HISS run on interstitial H in amorphous Sn-Zn-O with an Sn/Zn atomic ratio of 1/2, 154-atom sample no. 3, Fermi level at the conduction band minimum, against ½H2 (remark: a learned potential made the glass; not checked against measurements; includes a lasting rearrangement of the glass) finished: formation energy at the most stable site (charge -1, as a hydroxyl beside two trapped electrons) = -1.13 eV
DD-PBE0 run on H interstitial in amorphous In-Si-Zn-O (In:Si:Zn = 3:1:2), 145-atom sample no. 1, Fermi level at the conduction band minimum, against ½H2 (remark: a learned potential made the glass; not checked against measurements) finished: formation energy at the most stable site (charge +1) = -0.64 eV, formation energy at the most stable site (charge -1, counting only the hydride at -1) = 0.48 eV
HISS run on H interstitial in amorphous In-Sn-Zn-O (In:Sn:Zn = 3:1:2), 145-atom sample no. 6, Fermi level at the conduction band minimum, against ½H2 (remark: a learned potential made the glass; not checked against measurements; includes a lasting rearrangement of the glass) finished: formation energy at the most stable site (charge -1, as a hydroxyl beside two trapped electrons) = 0.07 eV